Formula	System	Method	Remark	Isotropic hyperfine parameter a for ²⁷Al [MHz]	²⁷Al dipolar hyperfine coupling b (A_∥ = a_iso + 2b) [MHz]
2H-aluminium nitride	Y–Hf defect pair (YAl–HfAl), charge 0, spin 1/2, about C1 symmetry, nucleus: Al with 4 N at 1.87 to 1.89 Å, 3.18 Å from the atom with the most spin	DD-PBE0 on HSE06 geometries	the isotropic part lacks core polarization	22.9	0.97